Al₄Rh₃Ru in P4/mmm by AM05 => near-Fermi-level density of states (DOS, window half-width ≈ 0.2 eV) 0.218 states/eV per atom
Ti4InGeC2 in P-6m2 by DFT-HSE06 => near-Fermi-level density of states (DOS, window half-width ≈ 0.2 eV) 0.296 states/eV per atom
Co₂FeNPd in P4/mmm, +3.38% shear strain between [110] and [001] by DFT-r2SCAN => near-Fermi-level density of states (DOS, window half-width ≈ 0.2 eV) 0.571 states/eV per atom, electron spin polarization in an energy window around E_F -74.99 %, largest local spin magnetic moment μ_spin 2.938 Bohr magnetons, E_strain 3.173 meV atom⁻¹, shear stress 2.713 GPa
InGaBi2 in I-42d by PBEsol+D3(BJ) => near-Fermi-level density of states (DOS, window half-width ≈ 0.2 eV) 0.093 states/eV per atom
AlInS₂ in I2₁2₁2₁ by DFT-PBEsol => near-Fermi-level density of states (DOS, window half-width ≈ 0.2 eV) 0.087 states/eV per atom
Cr₃MoNb₂ in R-3m, -1% biaxial strain in the (0001) plane by r²SCAN+SOC => near-Fermi-level density of states (DOS, window half-width ≈ 0.2 eV) 1.014 states/eV per atom, E_strain 2.600 meV atom⁻¹, average in-plane stress (tensile positive) -3.072 GPa
TaNbCN in Pmma by DFT-PBEsol => near-Fermi-level density of states (DOS, window half-width ≈ 0.2 eV) 0.438 states/eV per atom, G_H 167.6 GPa, modulus of elasticity (Hill average) 431.4 GPa, Hill-averaged Poisson ratio 0.287, longitudinal acoustic velocity (polycrystalline average) 6.936 km s⁻¹, S-wave velocity of the polycrystalline material 3.789 km s⁻¹
KMg₄Sr in F-43m by mBEEF (remark: doubtful) => near-Fermi-level density of states (DOS, window half-width ≈ 0.2 eV) 0.735 states/eV per atom
AlPd₂Sr in Pmmn by HSE12s+SOC => near-Fermi-level density of states (DOS, window half-width ≈ 0.2 eV) 0.319 states/eV per atom
Hf2ZrVN4 in P-6m2 by DFT-r2SCAN => near-Fermi-level density of states (DOS, window half-width ≈ 0.2 eV) 0.533 states/eV per atom
Ti2Al in P63/mmc by DFT-r2SCAN => near-Fermi-level density of states (DOS, window half-width ≈ 0.2 eV) 1.025 states/eV per atom
Cu3Au-type CdPt₃ by DFT-r2SCAN (remark: doubtful) => near-Fermi-level density of states (DOS, window half-width ≈ 0.2 eV) 0.940 states/eV per atom, mean magnitude of the group velocity on the Fermi surface 4.201 10⁵ m/s
AuCuSn in I4/mmm, +1.5% biaxial strain in the (001) plane, other dimensions held by DFT-r2SCAN => near-Fermi-level density of states (DOS, window half-width ≈ 0.2 eV) 0.294 states/eV per atom, E_strain 4.885 meV atom⁻¹, average in-plane stress (tensile positive) 2.745 GPa
Ag₂SbSn in R3m by HISS => near-Fermi-level density of states (DOS, window half-width ≈ 0.2 eV) 0.327 states/eV per atom, mean magnitude of the group velocity on the Fermi surface 9.594 10⁵ m/s
HTa in Cccm by r²SCAN+rVV10 => near-Fermi-level density of states (DOS, window half-width ≈ 0.2 eV) 0.215 states/eV per atom, mean magnitude of the group velocity on the Fermi surface 6.976 10⁵ m/s
Al₃Ga₂Ta in P-4m2 by TM => near-Fermi-level density of states (DOS, window half-width ≈ 0.2 eV) 0.450 states/eV per atom